Relaxed structures from a DFT study of Ag at the coincidence interface of Mo(110) with bcc Ta(110)

They can include metastable forms and reference structures, such as a clean host or a free molecule. Learned potentials proposed many of the starting structures, and made any amorphous part.

A periodic cell (AgMo54Ta32), relaxed in r2SCAN with the first 17 atoms held:
87
Lattice="8.1857 0 0 -2.7286 7.7175 0 -0.6268 1.2572 22.9193" pbc="T T T"
Ta 3.364 1.287 19.558
Ta 6.138 2.074 19.581
Ta 0.764 3.126 19.567
Ta 3.575 4.18 19.581
Ta -1.836 4.964 19.558
Ta 0.819 6.128 19.581
Ta 3.491 6.987 19.611
Ta -2.021 7.843 19.581
Mo 5.173 5.881 21.932
Mo 1.683 8.348 21.932
Mo 3.439 3.192 22.01
Mo 6.141 3.328 22.01
Mo -0.281 5.822 22.01
Mo 2.494 5.797 21.977
Mo -1.053 8.415 22.01
Mo 4.36 8.436 21.977
Mo 0.693 3.268 22.154
Mo 0.418 0.719 1.311
Mo 3.184 0.693 1.299
Mo 5.89 0.718 1.309
Mo -0.531 3.322 1.299
Mo 2.237 3.29 1.31
Mo 4.954 3.298 1.317
Mo -1.41 5.874 1.313
Mo 1.336 5.853 1.311
Mo 4.058 5.865 1.285
Mo 1.327 2.006 3.515
Mo 4.057 2.007 3.519
Mo 6.784 2.003 3.523
Mo 0.42 4.581 3.521
Mo 3.146 4.578 3.528
Mo 5.869 4.581 3.522
Mo -0.491 7.15 3.517
Mo 2.242 7.147 3.519
Mo 4.967 7.151 3.53
Mo 0.419 0.718 5.752
Mo 3.147 0.718 5.751
Mo 5.875 0.72 5.754
Mo -0.491 3.293 5.752
Mo 2.238 3.294 5.755
Mo 4.965 3.291 5.755
Mo -1.401 5.864 5.761
Mo 1.328 5.867 5.752
Mo 4.055 5.868 5.751
Mo 1.324 2.009 7.99
Mo 4.051 1.998 7.968
Mo 6.791 2 7.975
Mo 0.419 4.577 7.978
Mo 3.138 4.583 7.978
Mo 5.875 4.58 7.971
Mo 2.241 7.148 7.99
Mo -0.488 7.155 7.964
Mo 4.964 7.152 7.979
Mo 4.944 3.263 10.127
Mo 0.431 0.707 10.199
Mo 3.152 0.73 10.201
Mo 5.889 0.721 10.197
Mo -0.492 3.292 10.199
Mo 2.232 3.305 10.198
Mo -1.393 5.875 10.157
Mo 1.311 5.872 10.201
Mo 4.053 5.863 10.201
Ag 5.807 4.49 12.411
Ta 6.937 1.947 12.509
Ta 1.445 2.004 12.533
Ta 4.163 2.158 12.477
Ta 0.328 4.562 12.523
Ta 3.037 4.707 12.521
Ta 4.983 7.067 12.51
Ta 2.196 7.263 12.53
Ta -0.499 7.137 12.563
Ta 3.405 1.097 14.951
Ta 0.707 3.15 15.038
Ta -1.865 5.169 14.996
Ta 0.873 5.982 14.966
Ta 3.542 6.928 15.025
Ta -2.044 8.018 14.967
Ta 6.08 2.153 15.052
Ta 3.556 3.974 15.058
Ta 7.552 1.188 17.288
Ta 2.093 2.154 17.292
Ta 4.866 3.126 17.266
Ta -0.579 4.096 17.277
Ta 2.156 5.052 17.295
Ta 4.893 6.02 17.276
Ta -0.599 6.976 17.278
Ta 2.11 7.932 17.277

A periodic cell (AgMo54Ta32), relaxed in r2SCAN with the first 17 atoms held:
87
Lattice="8.1857 0 0 -2.7286 7.7175 0 -0.6268 1.2572 22.9193" pbc="T T T"
Ta 3.364 1.287 19.558
Ta 6.138 2.074 19.581
Ta 0.764 3.126 19.567
Ta 3.575 4.18 19.581
Ta -1.836 4.964 19.558
Ta 0.819 6.128 19.581
Ta 3.491 6.987 19.611
Ta -2.021 7.843 19.581
Mo 5.173 5.881 21.932
Mo 1.683 8.348 21.932
Mo 3.439 3.192 22.01
Mo 6.141 3.328 22.01
Mo -0.281 5.822 22.01
Mo 2.494 5.797 21.977
Mo -1.053 8.415 22.01
Mo 4.36 8.436 21.977
Mo 0.693 3.268 22.154
Mo 0.418 0.717 1.307
Mo 3.182 0.689 1.299
Mo 5.888 0.717 1.308
Mo -0.534 3.319 1.301
Mo 2.235 3.289 1.31
Mo 4.951 3.298 1.314
Mo -1.413 5.873 1.314
Mo 1.334 5.851 1.312
Mo 4.057 5.864 1.289
Mo 1.324 2.004 3.518
Mo 4.056 2.004 3.52
Mo 6.783 2 3.52
Mo 0.418 4.579 3.522
Mo 3.145 4.575 3.529
Mo 5.868 4.577 3.523
Mo -0.497 7.147 3.519
Mo 2.237 7.145 3.525
Mo 4.96 7.149 3.528
Mo 5.87 0.718 5.748
Mo -0.499 3.288 5.747
Mo 2.236 3.285 5.749
Mo 4.056 5.86 5.746
Mo 0.417 0.712 5.769
Mo 3.14 0.718 5.754
Mo 4.959 3.291 5.765
Mo -1.409 5.864 5.751
Mo 1.325 5.861 5.751
Mo 0.398 4.556 7.938
Mo 2.249 7.163 7.941
Mo 1.319 2.004 7.974
Mo 4.046 1.996 7.972
Mo 6.778 2.002 7.99
Mo 3.123 4.586 8.002
Mo 5.87 4.577 7.977
Mo -0.47 7.13 7.995
Mo 4.963 7.149 7.976
Mo 0.43 0.694 10.182
Mo 5.863 0.695 10.19
Mo 3.125 0.761 10.171
Mo 2.232 3.249 10.182
Mo -0.484 3.298 10.185
Mo 4.958 3.301 10.198
Mo -1.463 5.854 10.169
Mo 4.078 5.862 10.174
Ag 1.3 5.873 10.311
Ta 6.887 1.926 12.466
Ta 1.398 1.98 12.543
Ta 4.095 2.127 12.472
Mo 5.744 4.464 12.46
Ta 2.996 4.685 12.469
Ta 4.991 7.022 12.5
Ta 0.194 4.509 12.565
Ta -0.497 7.123 12.56
Ta 2.218 7.314 12.601
Ta -1.853 5.196 14.943
Ta 3.415 1.088 14.981
Ta 6.072 2.212 15.021
Ta 3.587 3.98 15.015
Ta 0.912 5.976 14.982
Ta 3.563 6.942 15.034
Ta -2.036 8.046 14.963
Ta 0.74 3.155 15.056
Ta 7.552 1.2 17.284
Ta 2.098 2.155 17.296
Ta 4.861 3.121 17.265
Ta -0.576 4.096 17.275
Ta 2.169 5.053 17.292
Ta 4.893 6.024 17.272
Ta -0.59 6.981 17.277
Ta 2.112 7.934 17.287

A periodic cell (AgMo54Ta32), relaxed in r2SCAN with the first 17 atoms held:
87
Lattice="8.1857 0 0 -2.7286 7.7175 0 -0.6268 1.2572 22.9193" pbc="T T T"
Ta 3.364 1.287 19.558
Ta 6.138 2.074 19.581
Ta 0.764 3.126 19.567
Ta 3.575 4.18 19.581
Ta -1.836 4.964 19.558
Ta 0.819 6.128 19.581
Ta 3.491 6.987 19.611
Ta -2.021 7.843 19.581
Mo 5.173 5.881 21.932
Mo 1.683 8.348 21.932
Mo 3.439 3.192 22.01
Mo 6.141 3.328 22.01
Mo -0.281 5.822 22.01
Mo 2.494 5.797 21.977
Mo -1.053 8.415 22.01
Mo 4.36 8.436 21.977
Mo 0.693 3.268 22.154
Mo 0.417 0.715 1.311
Mo 3.182 0.688 1.299
Mo 5.889 0.712 1.31
Mo -0.534 3.318 1.303
Mo 2.237 3.287 1.309
Mo 4.956 3.294 1.314
Mo -1.412 5.871 1.314
Mo 1.331 5.851 1.308
Mo 4.056 5.859 1.287
Mo 1.327 1.998 3.521
Mo 4.054 2.003 3.52
Mo 6.782 1.999 3.524
Mo 0.421 4.574 3.521
Mo 3.145 4.573 3.525
Mo 5.866 4.576 3.524
Mo -0.493 7.142 3.518
Mo 2.242 7.142 3.522
Mo 4.965 7.146 3.531
Mo 5.868 0.713 5.749
Mo -0.498 3.29 5.748
Mo 2.238 3.288 5.747
Mo 4.055 5.856 5.746
Mo 0.416 0.713 5.752
Mo 3.151 0.708 5.755
Mo 4.967 3.282 5.766
Mo -1.398 5.855 5.752
Mo 1.324 5.861 5.768
Mo 1.337 2.017 7.94
Mo 4.952 7.123 7.94
Mo 4.052 1.991 7.972
Mo 6.801 1.982 8.001
Mo 0.417 4.57 7.974
Mo 3.143 4.565 7.992
Mo 5.875 4.573 7.976
Mo 2.239 7.137 7.975
Mo -0.514 7.162 7.996
Mo 3.199 0.709 10.173
Mo 5.839 0.699 10.18
Mo -0.499 3.312 10.173
Mo 2.219 3.269 10.192
Mo 4.976 3.286 10.197
Mo -1.388 5.801 10.171
Mo 1.301 5.863 10.185
Mo 4.058 5.869 10.185
Ag 0.441 0.698 10.306
Ta 6.936 1.896 12.461
Ta 4.159 2.078 12.472
Mo 5.81 4.414 12.458
Ta 0.288 4.548 12.514
Ta 3.038 4.645 12.471
Ta 2.195 7.206 12.54
Ta 1.489 2.031 12.605
Ta 4.985 6.916 12.552
Ta -0.506 7.127 12.563
Ta -1.849 5.191 14.94
Ta 3.403 1.097 14.984
Ta 6.081 2.192 15.011
Ta 3.61 3.982 15.026
Ta 0.898 5.992 14.966
Ta 3.538 6.963 15.041
Ta -2.062 8.049 14.98
Ta 0.723 3.167 15.051
Ta 7.549 1.201 17.286
Ta 2.099 2.158 17.298
Ta 4.865 3.12 17.265
Ta -0.576 4.097 17.272
Ta 2.169 5.055 17.292
Ta 4.895 6.023 17.276
Ta -0.595 6.984 17.276
Ta 2.111 7.934 17.284

A periodic cell (AgMo54Ta32), relaxed in r2SCAN with the first 17 atoms held:
87
Lattice="8.1857 0 0 -2.7286 7.7175 0 -0.6268 1.2572 22.9193" pbc="T T T"
Ta 3.364 1.287 19.558
Ta 6.138 2.074 19.581
Ta 0.764 3.126 19.567
Ta 3.575 4.18 19.581
Ta -1.836 4.964 19.558
Ta 0.819 6.128 19.581
Ta 3.491 6.987 19.611
Ta -2.021 7.843 19.581
Mo 5.173 5.881 21.932
Mo 1.683 8.348 21.932
Mo 3.439 3.192 22.01
Mo 6.141 3.328 22.01
Mo -0.281 5.822 22.01
Mo 2.494 5.797 21.977
Mo -1.053 8.415 22.01
Mo 4.36 8.436 21.977
Mo 0.693 3.268 22.154
Mo 0.41 0.715 1.309
Mo 3.177 0.686 1.295
Mo 5.882 0.712 1.309
Mo -0.542 3.318 1.296
Mo 2.229 3.285 1.307
Mo 4.947 3.294 1.318
Mo 1.327 5.848 1.311
Mo -1.419 5.87 1.312
Mo 4.049 5.86 1.288
Mo 1.315 1.998 3.516
Mo 4.042 2.002 3.518
Mo 6.772 1.996 3.52
Mo 0.408 4.574 3.518
Mo 3.133 4.574 3.526
Mo 5.856 4.573 3.525
Mo -0.508 7.143 3.514
Mo 2.227 7.142 3.523
Mo 4.952 7.143 3.528
Mo 0.399 0.712 5.745
Mo 5.85 0.712 5.746
Mo 2.214 3.281 5.745
Mo 4.949 3.278 5.745
Mo 1.305 5.857 5.748
Mo 4.035 5.854 5.748
Mo 3.132 0.705 5.768
Mo -0.517 3.288 5.764
Mo -1.416 5.855 5.75
Mo 3.1 4.539 7.93
Mo 4.96 7.161 7.933
Mo 1.303 1.995 7.982
Mo 4.022 1.991 7.965
Mo 6.762 1.991 7.974
Mo 0.389 4.571 7.976
Mo 5.834 4.582 8
Mo -0.514 7.143 7.965
Mo 2.232 7.123 8.006
Mo 0.394 0.67 10.189
Mo 3.109 0.705 10.186
Mo 5.824 0.749 10.175
Mo 4.955 3.233 10.185
Mo -0.516 3.273 10.177
Mo 2.203 3.301 10.196
Mo -1.396 5.841 10.18
Ag 4.006 5.842 10.234
Mo 1.229 5.863 10.194
Mo 5.719 4.478 12.416
Ta 6.852 1.932 12.452
Ta 1.373 1.982 12.533
Ta 4.068 2.106 12.471
Ta 0.196 4.533 12.534
Ta 4.99 7.037 12.546
Ta 2.165 7.246 12.532
Ta 2.917 4.651 12.559
Ta -0.53 7.128 12.597
Ta -1.842 5.191 14.923
Ta 3.421 1.089 14.979
Ta 6.1 2.196 15.028
Ta 0.765 3.172 15.042
Ta 0.914 5.979 14.976
Ta 3.551 6.952 15.017
Ta -2.044 8.054 15.004
Ta 3.627 3.981 15.054
Ta 7.554 1.203 17.295
Ta 2.104 2.159 17.293
Ta 4.876 3.12 17.268
Ta -0.569 4.097 17.272
Ta 2.173 5.056 17.3
Ta 4.901 6.027 17.269
Ta -0.586 6.981 17.282
Ta 2.123 7.932 17.28

A periodic cell (AgMo54Ta32), relaxed in r2SCAN with the first 17 atoms held:
87
Lattice="8.1857 0 0 -2.7286 7.7175 0 -0.6268 1.2572 22.9193" pbc="T T T"
Ta 3.364 1.287 19.558
Ta 6.138 2.074 19.581
Ta 0.764 3.126 19.567
Ta 3.575 4.18 19.581
Ta -1.836 4.964 19.558
Ta 0.819 6.128 19.581
Ta 3.491 6.987 19.611
Ta -2.021 7.843 19.581
Mo 5.173 5.881 21.932
Mo 1.683 8.348 21.932
Mo 3.439 3.192 22.01
Mo 6.141 3.328 22.01
Mo -0.281 5.822 22.01
Mo 2.494 5.797 21.977
Mo -1.053 8.415 22.01
Mo 4.36 8.436 21.977
Mo 0.693 3.268 22.154
Mo 0.417 0.717 1.311
Mo 3.183 0.69 1.299
Mo 5.889 0.715 1.306
Mo -0.533 3.32 1.302
Mo 2.234 3.289 1.305
Mo 4.953 3.296 1.316
Mo -1.412 5.873 1.313
Mo 1.334 5.85 1.312
Mo 4.056 5.862 1.289
Mo 1.328 2 3.518
Mo 4.054 2.004 3.518
Mo 6.781 2.001 3.522
Mo 0.418 4.576 3.522
Mo 3.146 4.575 3.527
Mo 5.867 4.578 3.525
Mo -0.497 7.144 3.519
Mo 2.236 7.145 3.522
Mo 4.961 7.149 3.53
Mo 3.147 0.719 5.748
Mo -0.492 3.285 5.747
Mo 4.961 3.286 5.747
Mo 4.048 5.863 5.746
Mo 0.411 0.719 5.751
Mo 5.876 0.711 5.768
Mo 2.228 3.293 5.769
Mo -1.403 5.861 5.755
Mo 1.329 5.859 5.75
Mo 5.852 4.548 7.934
Mo -0.481 7.164 7.936
Mo 1.325 1.999 7.974
Mo 4.048 1.995 7.979
Mo 6.776 2 7.978
Mo 0.391 4.588 8.005
Mo 3.143 4.567 7.979
Mo 2.232 7.146 7.974
Mo 4.982 7.129 8.005
Mo 0.418 0.742 10.17
Mo 3.14 0.709 10.188
Mo 5.881 0.716 10.19
Mo -0.465 3.232 10.177
Mo 2.231 3.296 10.191
Mo 4.982 3.317 10.215
Mo 1.35 5.869 10.173
Mo 3.988 5.869 10.175
Ag -1.413 5.847 10.28
Ta 6.898 1.925 12.498
Ta 1.413 2.015 12.535
Ta 4.113 2.087 12.479
Mo 5.76 4.415 12.508
Ta 0.266 4.579 12.474
Ta 3.032 4.657 12.503
Ta 5.023 7.01 12.46
Ta 2.221 7.237 12.529
Ta -0.46 7.187 12.631
Ta 3.411 1.104 15.005
Ta 0.706 3.175 15.015
Ta -1.858 5.181 14.95
Ta 0.904 5.997 14.962
Ta 3.569 6.936 14.999
Ta -2.039 8.052 14.961
Ta 6.068 2.185 15.051
Ta 3.584 3.973 15.055
Ta 7.557 1.191 17.288
Ta 2.09 2.167 17.297
Ta 4.859 3.118 17.277
Ta -0.579 4.093 17.267
Ta 2.159 5.06 17.294
Ta 4.89 6.023 17.267
Ta -0.591 6.986 17.277
Ta 2.123 7.928 17.283

A periodic cell (AgMo54Ta32), relaxed in r2SCAN with the first 17 atoms held:
87
Lattice="8.1857 0 0 -2.7286 7.7175 0 -0.6268 1.2572 22.9193" pbc="T T T"
Ta 3.364 1.287 19.558
Ta 6.138 2.074 19.581
Ta 0.764 3.126 19.567
Ta 3.575 4.18 19.581
Ta -1.836 4.964 19.558
Ta 0.819 6.128 19.581
Ta 3.491 6.987 19.611
Ta -2.021 7.843 19.581
Mo 5.173 5.881 21.932
Mo 1.683 8.348 21.932
Mo 3.439 3.192 22.01
Mo 6.141 3.328 22.01
Mo -0.281 5.822 22.01
Mo 2.494 5.797 21.977
Mo -1.053 8.415 22.01
Mo 4.36 8.436 21.977
Mo 0.693 3.268 22.154
Mo 0.417 0.71 1.31
Mo 3.181 0.682 1.292
Mo 5.888 0.706 1.307
Mo -0.533 3.311 1.302
Mo 2.236 3.281 1.308
Mo 4.953 3.287 1.319
Mo 1.334 5.843 1.31
Mo -1.413 5.864 1.312
Mo 4.058 5.854 1.283
Mo 1.329 1.987 3.519
Mo 4.059 1.99 3.517
Mo 6.786 1.988 3.521
Mo 0.417 4.562 3.52
Mo 3.142 4.563 3.525
Mo 5.866 4.566 3.524
Mo -0.492 7.131 3.513
Mo 2.239 7.132 3.519
Mo 4.963 7.135 3.526
Mo 0.419 0.693 5.748
Mo 5.872 0.69 5.744
Mo -0.496 3.268 5.749
Mo 2.241 3.266 5.746
Mo 4.958 3.271 5.743
Mo -1.404 5.846 5.749
Mo 1.328 5.845 5.744
Mo 3.141 0.697 5.768
Mo 4.059 5.839 5.764
Mo 6.763 1.948 7.928
Mo 0.43 4.574 7.93
Mo 1.304 1.991 8.005
Mo 4.054 1.965 7.966
Mo 3.141 4.548 7.975
Mo 5.891 4.539 8
Mo -0.489 7.123 7.964
Mo 2.236 7.12 7.981
Mo 4.968 7.121 7.975
Mo 0.45 0.626 10.191
Mo 3.146 0.677 10.184
Mo 5.897 0.689 10.195
Ag -0.493 3.238 10.235
Mo 2.283 3.249 10.174
Mo 4.914 3.263 10.187
Mo 1.289 5.82 10.19
Mo 4.045 5.831 10.176
Mo -1.421 5.857 10.178
Mo 5.829 4.396 12.416
Ta 1.443 1.964 12.534
Ta 4.148 2.049 12.468
Ta 3.054 4.615 12.456
Ta 5.005 6.925 12.522
Ta 2.203 7.185 12.525
Ta 6.932 1.808 12.553
Ta 0.301 4.553 12.559
Ta -0.493 7.1 12.596
Ta -1.849 5.207 14.922
Ta 3.399 1.11 14.98
Ta 6.067 2.24 15.049
Ta 0.733 3.167 15.031
Ta 3.594 4.017 15.031
Ta 0.913 5.998 15.004
Ta 3.546 6.999 15.024
Ta -2.058 8.061 14.973
Ta 7.552 1.209 17.291
Ta 2.095 2.17 17.294
Ta 4.858 3.136 17.267
Ta -0.573 4.109 17.269
Ta 2.171 5.063 17.302
Ta 4.891 6.035 17.269
Ta -0.597 6.992 17.281
Ta 2.112 7.947 17.279

A periodic cell (AgMo54Ta32), relaxed in r2SCAN with the first 17 atoms held:
87
Lattice="8.1857 0 0 -2.7286 7.7175 0 -0.6268 1.2572 22.9193" pbc="T T T"
Ta 3.364 1.287 19.558
Ta 6.138 2.074 19.581
Ta 0.764 3.126 19.567
Ta 3.575 4.18 19.581
Ta -1.836 4.964 19.558
Ta 0.819 6.128 19.581
Ta 3.491 6.987 19.611
Ta -2.021 7.843 19.581
Mo 5.173 5.881 21.932
Mo 1.683 8.348 21.932
Mo 3.439 3.192 22.01
Mo 6.141 3.328 22.01
Mo -0.281 5.822 22.01
Mo 2.494 5.797 21.977
Mo -1.053 8.415 22.01
Mo 4.36 8.436 21.977
Mo 0.693 3.268 22.154
Mo 0.419 0.72 1.311
Mo 3.185 0.69 1.297
Mo 5.892 0.717 1.306
Mo -0.532 3.322 1.3
Mo 2.236 3.288 1.309
Mo 4.952 3.299 1.316
Mo -1.413 5.876 1.31
Mo 1.338 5.851 1.309
Mo 4.057 5.864 1.284
Mo 1.331 2.004 3.517
Mo 4.063 2.006 3.514
Mo 6.782 2.005 3.516
Mo 0.416 4.584 3.515
Mo 3.15 4.583 3.518
Mo 5.874 4.577 3.536
Mo -0.489 7.145 3.511
Mo 4.964 7.146 3.519
Mo 2.238 7.152 3.536
Mo 0.399 0.693 5.7
Mo 5.878 0.713 5.748
Mo 2.258 3.32 5.697
Mo 4.965 3.294 5.747
Mo 1.335 5.863 5.748
Mo 3.138 0.726 5.785
Mo -0.479 3.285 5.78
Mo -1.402 5.866 5.751
Mo 4.059 5.865 5.758
Ag 1.326 2.012 7.968
Mo 4.109 2.003 7.975
Mo 6.731 2 7.979
Mo 0.406 4.632 7.981
Mo 3.143 4.565 7.983
Mo 5.877 4.583 7.992
Mo -0.472 7.104 7.966
Mo 2.243 7.148 7.987
Mo 4.979 7.161 7.98
Mo 0.43 0.675 10.228
Mo 3.129 0.732 10.168
Mo 5.886 0.709 10.201
Mo -0.451 3.263 10.164
Mo 2.252 3.307 10.24
Mo 4.972 3.297 10.213
Mo -1.404 5.86 10.196
Mo 1.31 5.869 10.2
Mo 4.045 5.869 10.2
Mo 5.819 4.463 12.428
Ta 6.915 1.931 12.481
Ta 4.131 2.098 12.476
Ta 0.296 4.555 12.505
Ta 3.054 4.671 12.529
Ta 4.993 7.011 12.525
Ta 2.197 7.235 12.529
Ta 1.431 1.995 12.55
Ta -0.501 7.132 12.58
Ta -1.852 5.189 14.936
Ta 3.406 1.089 14.982
Ta 6.069 2.184 15.034
Ta 0.712 3.168 15.034
Ta 0.907 5.984 14.972
Ta 3.548 6.94 15.027
Ta -2.054 8.053 14.976
Ta 3.592 3.97 15.059
Ta 7.548 1.196 17.29
Ta 2.092 2.158 17.295
Ta 4.863 3.114 17.272
Ta -0.578 4.093 17.269
Ta 2.162 5.055 17.3
Ta 4.891 6.022 17.271
Ta -0.597 6.98 17.276
Ta 2.111 7.929 17.283

A slab (AgMo54Ta32), relaxed in r2SCAN with the first 17 atoms held:
87
Lattice="8.1857 0 0 -2.7286 7.7175 0 0 0 35.09" pbc="T T F"
Ta 0.708 0.125 13.314
Ta 3.364 1.287 13.292
Ta 6.138 2.074 13.314
Ta 0.764 3.126 13.301
Ta 3.575 4.18 13.314
Ta 6.35 4.964 13.292
Ta 0.819 6.128 13.314
Ta 3.491 6.987 13.344
Mo 4.412 0.63 15.666
Mo 1.676 0.697 15.743
Mo 7.089 0.718 15.71
Mo 3.439 3.192 15.743
Mo 6.141 3.328 15.743
Mo -0.281 5.822 15.743
Mo 2.494 5.797 15.71
Mo 5.173 5.881 15.666
Mo 0.693 3.268 15.888
Ta 4.868 0.215 6.508
Ta 7.594 1.194 6.509
Ta 2.139 2.145 6.512
Ta 4.86 3.116 6.508
Ta -0.603 4.086 6.508
Ta 2.128 5.036 6.511
Ta 4.851 6.016 6.506
Ta -0.599 6.975 6.508
Ta 0.76 0.215 8.708
Ta 3.488 1.192 8.712
Ta 6.22 2.142 8.707
Ta 0.767 3.116 8.717
Ta 3.5 4.089 8.711
Ta 6.231 5.041 8.708
Ta 0.775 6.017 8.709
Ta 3.497 6.974 8.706
Ta 4.849 0.234 11.011
Ta 7.58 1.181 11.013
Ta 2.121 2.16 11.03
Ta 4.866 3.118 11.015
Ta -0.586 4.075 11.019
Ta 2.134 5.059 11.021
Ta 4.872 6.005 11.007
Ta -0.599 6.972 11.014
Mo 2.558 1.949 17.949
Mo 3.431 7.12 17.941
Mo -0.209 1.976 17.965
Mo 5.263 1.975 17.961
Mo 1.611 4.548 17.961
Mo -1.162 4.578 17.954
Mo 4.327 4.555 17.969
Mo -2.038 7.133 17.964
Mo 0.708 7.109 17.965
Mo 1.609 0.688 20.173
Mo 4.343 0.688 20.176
Mo 7.067 0.691 20.184
Mo 0.701 3.263 20.172
Mo 3.431 3.266 20.173
Mo 6.157 3.263 20.176
Mo -0.208 5.837 20.174
Mo 2.521 5.837 20.183
Mo 5.243 5.839 20.18
Mo -0.213 1.976 22.41
Mo 2.52 1.977 22.411
Mo 5.249 1.977 22.409
Mo -1.119 4.551 22.411
Mo 1.61 4.553 22.41
Mo 4.341 4.552 22.41
Mo -2.028 7.119 22.411
Mo 0.702 7.123 22.408
Mo 3.429 7.122 22.41
Mo 1.621 0.705 24.627
Mo 4.349 0.684 24.65
Mo 3.421 3.25 24.627
Mo 7.068 0.696 24.653
Mo 0.691 3.271 24.651
Mo 6.158 3.262 24.651
Mo -0.206 5.837 24.652
Mo 2.515 5.835 24.653
Mo 5.248 5.837 24.658
Mo 2.523 1.975 26.746
Mo -0.216 1.984 26.779
Mo 5.256 1.971 26.784
Mo 4.319 4.521 26.762
Mo -1.123 4.554 26.819
Mo 1.602 4.554 26.779
Mo 0.708 7.119 26.784
Mo 3.43 7.121 26.82
Mo -2.006 7.15 26.763
Ag 5.227 5.85 28.984

A slab (AgMo54Ta32), relaxed in r2SCAN with the first 17 atoms held:
87
Lattice="8.1857 0 0 -2.7286 7.7175 0 0 0 35.09" pbc="T T F"
Ta 0.708 0.125 13.314
Ta 3.364 1.287 13.292
Ta 6.138 2.074 13.314
Ta 0.764 3.126 13.301
Ta 3.575 4.18 13.314
Ta 6.35 4.964 13.292
Ta 0.819 6.128 13.314
Ta 3.491 6.987 13.344
Mo 4.412 0.63 15.666
Mo 1.676 0.697 15.743
Mo 7.089 0.718 15.71
Mo 3.439 3.192 15.743
Mo 6.141 3.328 15.743
Mo -0.281 5.822 15.743
Mo 2.494 5.797 15.71
Mo 5.173 5.881 15.666
Mo 0.693 3.268 15.888
Ag 6.225 5.058 4.382
Ta 4.856 0.229 6.504
Ta 7.597 1.197 6.494
Ta 2.162 2.135 6.508
Ta 4.896 3.159 6.471
Ta -0.52 4.034 6.503
Ta 2.134 5.038 6.495
Ta 4.779 6.073 6.503
Ta -0.621 6.937 6.47
Ta 0.762 0.211 8.704
Ta 3.492 1.193 8.711
Ta 6.225 2.15 8.705
Ta 0.795 3.101 8.748
Ta 3.509 4.094 8.706
Ta 6.236 5.042 8.692
Ta 0.773 6.015 8.706
Ta 3.473 6.995 8.736
Ta 4.845 0.238 11.012
Ta 7.583 1.182 11.013
Ta 2.128 2.157 11.03
Ta 4.873 3.126 11.013
Ta -0.585 4.077 11.02
Ta 2.136 5.059 11.021
Ta 4.875 6.005 11.006
Ta -0.602 6.966 11.011
Mo 3.427 7.116 17.941
Mo 2.555 1.944 17.95
Mo -0.212 1.972 17.964
Mo 5.26 1.97 17.96
Mo 1.607 4.544 17.96
Mo -1.164 4.573 17.954
Mo 4.323 4.55 17.969
Mo -2.041 7.129 17.963
Mo 0.705 7.105 17.964
Mo 1.604 0.682 20.173
Mo 4.337 0.681 20.177
Mo 7.062 0.685 20.183
Mo 0.696 3.256 20.172
Mo 3.425 3.258 20.173
Mo 6.152 3.254 20.175
Mo -0.212 5.831 20.174
Mo 2.514 5.829 20.183
Mo 5.237 5.831 20.178
Mo -0.218 1.965 22.412
Mo 2.513 1.966 22.409
Mo 5.239 1.968 22.41
Mo -1.126 4.54 22.41
Mo 1.604 4.542 22.412
Mo 4.333 4.54 22.41
Mo -2.034 7.11 22.41
Mo 0.692 7.114 22.41
Mo 3.422 7.113 22.41
Mo 1.603 0.68 24.651
Mo 4.332 0.679 24.652
Mo 7.06 0.682 24.652
Mo 0.692 3.252 24.652
Mo 3.421 3.251 24.651
Mo 6.149 3.253 24.65
Mo -0.218 5.825 24.651
Mo 2.51 5.823 24.651
Mo 5.239 5.825 24.652
Mo -0.217 1.965 26.768
Mo 2.514 1.963 26.772
Mo 5.239 1.965 26.772
Mo -1.131 4.54 26.772
Mo 1.601 4.537 26.768
Mo 4.33 4.537 26.773
Mo -2.037 7.11 26.773
Mo 0.691 7.11 26.772
Mo 3.42 7.11 26.773
